First-principles data

r2SCAN meta-GGA predicts that Ti at the Hf position (12-fold site) in Hf₆GeAs₂ (space group P31m) (1/18 substitution) has a ΔE_sub of -0.27 eV.
HSE06 hybrid DFT gives Bi₅HfLa₃ (space group P6₃/mcm) an electronic DOS in a window of about ±0.4 eV centered on the Fermi energy of 0.243 states/eV per atom.
r2SCAN meta-GGA gives the (100) surface plane of Ni₅O₈ (space group C2/m) (film thickness 4.5 Å) (remark: not the ground state) a magnetic moment per atom of 0.31 μ_B/atom.
RPA@r²SCAN gives Ni₂Nb₃TaSi₄ (space group Cm) a Nb₂NiSi₂–Ta₂NiSi₂ mixing energy (Immm endmembers as reference) of -0.668 meV per atom.
r2SCAN meta-GGA predicts that VTi3C3N (space group R3m) has a unit cell dimension a of 3.013 angstrom and a unit cell dimension c of 29.43 angstrom.
r2SCAN meta-GGA gives Ge at the C position (site 5 of 8) in TaSiC₂ (space group Cm) (1/24 substitution) an electronic DOS in a window of about ±0.4 eV centered on the Fermi energy of 0.331 states/eV per atom.
r2SCAN meta-GGA predicts that a neutral Ag vacancy (10-fold site) in Sn₂ZnAg₆ (space group Immm) (periodic cell with 27 atoms) has an electronic DOS in a window of about ±0.4 eV centered on the Fermi energy of 0.343 states/eV per atom.
optB88-vdW gives the (010) surface plane of LuH₂O₂Cl (space group P2₁/m) (film thickness 6.9 Å) a computed bandgap energy of 4.56 eV.